(110) Hf2 Nb2 Zn1 surface (I4/mmm, tetragonal), 4.7 Å film; HSEsol; density of states within about 0.2 eV of the Fermi level: 0.691 states/eV per atom
Ba3 Cu2 O5, thin film exposing the (010) face, about 8 Å thick (on the ordered crystal's own axes), with Pb for the outermost Ba; HSE; largest spin moment on one atom: 0.401 μB
SrSiAs2 (I-42d), (110) surface, 7.5 Å film; HSE; calculated smallest direct gap: 2.002 eV
(001) Nb4 Ti1 surface (C2/m, monoclinic), 8.3 Å film; N12 (remark: doubtful: it includes the strain energy of another functional's geometry); surface energy: 2.73 J/m²
(11-20) As1 Ba1 Ge1 surface (P-6m2, hexagonal), 9.2 Å film; optB88-vdW; calculated band gap: 0.00 eV
Hg2 S4 Se3 Zn5 (Cm, monoclinic); HSE; calculated widest gap near the Fermi level: 0.764 eV; calculated gap between filled and empty levels: 0.764 eV
Al4 Sc3 Y1 (Im-3m, cubic); HSE; formation energy: -0.47 eV per atom
Ag1 Al6 Cu2 Ni1 (Cm, monoclinic); PET-OMat-S (machine-learned potential) (remark: without LO-TO splitting); highest zone-center phonon frequency: 370 cm⁻¹